Computed values

Crystal	Method	Remark	Result
one Re atom on a free-standing trigonal-prismatic (1H) TaS2 monolayer lacking one S atom in the upper face and the S atom directly beneath it	rev-vdW-DF2	the same calculation in r2SCAN+rVV10 missed its lab check	energy change on moving one Re atom from the bulk to its most stable site 1.13 eV; transition-state energy for passing through the sheet, relative to bulk Re 3.49 eV; ΔE at the most stable site, relative to an adatom on the defect-free sheet -0.72 eV; energy at the through-sheet saddle point with respect to an adatom on the defect-free sheet 1.64 eV
one Re atom on free-standing monolayer h-BN with a single B vacancy whose 3 rim atoms are replaced by O	r2SCAN+rVV10	this method missed its lab check; the top is a crossing of two electronic states	transition-state energy for passing through the sheet, relative to bulk Re 9.43 eV; energy at the through-sheet saddle point with respect to an adatom on the defect-free sheet 1.69 eV
one Re atom on free-standing graphene with a hexavacancy (one ring removed)	r2SCAN+rVV10	this method missed its lab check	energy change on moving one Re atom from the bulk to its most stable site -0.33 eV; ΔE at the most stable site, relative to an adatom on the defect-free sheet -8.12 eV
one Re atom on free-standing monolayer 1H-MoS2 with two S vacancies, one in each face and as close as they can be	r2SCAN+rVV10	this method missed its lab check	energy change on moving one Re atom from the bulk to its most stable site 3.48 eV; transition-state energy for passing through the sheet, relative to bulk Re 5.78 eV; ΔE at the most stable site, relative to an adatom on the defect-free sheet -2.79 eV; energy at the through-sheet saddle point with respect to an adatom on the defect-free sheet -0.48 eV